{"compound": "InZnIrZr", "space_group": "F-43m", "method": "HSE06 hybrid DFT", "remark": "doubtful", "theoretical direct band gap [eV]": 1.375}
{"compound": "Sr3AsBr3", "space_group": "Pm-3m", "method": "PET-OMat-S (machine-learned potential)", "cell volume per atom [Å³ per atom]": 36}